Computed values

formula; space group; system; method; cubic forces at classical thermal displacements percent of harmonic; four phonon percent of heat carrying phonons scattering; tunnelling percent of conductivity
Mg2Pd3O8; C2/m; at 300 K; DFT (r2SCAN); 14; 3; 1
HfZrON2; I4mm, No. 107; 300 K; DFT (r2SCAN); 12; 11; 1